First-principles data

At the r²SCAN on HSE06 geometries level, the C-As pair (C_i–As_C) in cubic diamond (C) (charge +2, spin 1/2, about Cs symmetry, nucleus: C with 4 C at 1.48 to 1.58 Å, 2.2 Å from the atom with the most spin, mean of 2 alike) (remark: in a test radical the isotropic part was over 25% off the all-electron value) shows an isotropic ¹³C hyperfine coupling constant of 27.0 MHz and an axial component b of the carbon-13 hyperfine tensor (A∥ = a + 2b) of 2.54 MHz.
According to r²SCAN on HSE06 geometries, Ti on Si's site next to interstitial N in 4H-SiC (space group P63mc) (4H polytype, charge +2, spin 1/2, on the quasi-cubic site of Si, about Cs symmetry, nucleus: C with 3 Si at 1.85 to 1.87 Å and 1 Ti at 1.96 Å, 2.71 Å from the atom with the most spin, mean of 2 alike) (remark: in a test radical the isotropic part was over 25% off the all-electron value) has an isotropic ¹³C hyperfine coupling constant of 13.0 MHz and an axial component b of the carbon-13 hyperfine tensor (A∥ = a + 2b) of 4.02 MHz.